Calculated properties

Crystal, Space group, experiment, Theory, Remark, Energy of formation [eV per atom]
Sb2OSSe, C2/m, -, r²SCAN+D3(BJ)-ATM, -, -0.70
MnIn4, Im-3m, -, HSE06, -, 0.07
Ac4N2O2BrCl, Cm, -, r2SCAN, -, -2.62
HfVN2, P-6, -, HSE06, doubtful: it includes the strain energy of another functional's geometry, -1.17
B19 AuCd, Pmma, AuCd (phase not stated): formation enthalpy -9.28 kcal/mol (298.15 K), HSE06, -, -0.21
NbZrCN, R3m, -, PBEsol, -, -1.21
Zr4C2SbS, P-6m2, -, r²SCAN-L, -, -1.19
Ga5AlSb6, P31m, -, AM05, doubtful: it includes the strain energy of another functional's geometry, -0.13
Sn3S2Se4, P-3m1, -, HSE06+D3(BJ), -, -0.50
La2Ta3NbRu6, I4mm, -, PBEsol, -, -0.27
NiAgCu2, P2/m, -, LDA, -, 0.17
Ca2PdZn3, R-3m, -, MACE-MPA-0 (machine-learned potential), -, -0.44
Cu3Al3SiSe8, P-4, -, PBEsol, -, -0.56
BaCaAuAs, F-43m, -, PET-OMAD-S (machine-learned potential), -, -0.87
CaLaMg4, Immm, -, vdW-DF2, -, -0.08
La2Mn2O3Te2, Immm, -, r2SCAN, -, -2.38